At the r2SCAN meta-GGA level, the (001) face of Ba3Cl2In2O5 (space group I4/mmm) shows a surface energy of 0.15 J/m^2. At the G₀W₀@r2SCAN level, 1T-HfS2 (space group P-3m1) (start: r²SCAN, carriers: electrons) shows a m_e* (G0W0, lightest direction) of 0.47 m₀, a largest principal electron effective mass (G₀W₀) of 2.78 m₀, an assured DOS mass m_d* for electrons from G₀W₀ of 2.20 m₀, a G0W0 Fermi surface complexity factor for electrons of 6.2 and an assured Fermi surface complexity factor for electrons from G0W0 of 6.2. According to r2SCAN meta-GGA, Al4InN5 (space group P2_1) has a bulk modulus B of 195 GPa. According to r2SCAN+rVV10, AlInS2Se4Si2 (space group P1) has an average volume per atom of 24.7 Å3/atom. According to r2SCAN meta-GGA, the (010) surface of CoNi9 (space group Cmcm) has an E_ad (intact H2O, r2SCAN) of -0.54 eV. According to r2SCAN+rVV10, Sr3Mn2O8 (space group R-3m) has a formation energy of -2.60 eV/atom. At the r2SCAN meta-GGA level, Al5AsO10 (space group Pmn2_1) shows an average volume per atom of 11.6 Å3/atom. At the r2SCAN meta-GGA level, the (11-1) face of PdSe2Th (space group P2_1/c) shows an ionization energy of 5.20 eV. According to HSE06 hybrid DFT, Cr2MgO7 (space group R-3m) has a computed minimum vertical gap between the valence and conduction bands of 3.65 eV. According to r2SCAN+rVV10, Bi17Se2 (space group R-3m) has an average volume per atom of 34.1 Å3/atom. At the r2SCAN meta-GGA level, CrGe8Na2Te11 (space group P1) shows a shear modulus μ of 14 GPa and an E-modulus of 37 GPa. According to r2SCAN meta-GGA, the (001) face of As4Ge3Nb6Ni16 (space group I4/mmm) (treated as non-magnetic) has a work function φ of 4.97 eV.